| compound | symmetry | theory | formation energy from the elements [eV atom⁻¹] |
|---|---|---|---|
| Fe3MnCu4Y8O20 | Pm, No. 6 | r2SCAN+U | -2.79 |
| CoYSr2O5 | P21/c, No. 14 | r2SCAN+U | -2.81 |
| Ga3Th4La3 | P-1, No. 2 | r²SCAN | -0.39 |
| MoNaO2 | R-3m, No. 166 | r²SCAN | -1.82 |
| Ti3NaN4 | R-3m, No. 166 | r²SCAN | -1.60 |
| ZrY2GeSe6 | Fdd2, No. 43 | HSE06+D3 | -1.55 |
| Y2Fe5Co12 | R-3m | r²SCAN | -0.09 |
| Mn2HgSn | C2/m | r2SCAN+rVV10 | 0.03 |
| AlMo3O6 | C2/m | r²SCAN | -2.10 |
| Mn3CoIr24 | R-3m | r²SCAN | -0.07 |
| LuMnC | P42/mmc | GGA-PBEsol | -0.20 |
| Fe2Sr2AsO3 | P4/nmm, No. 129 | r²SCAN | -1.97 |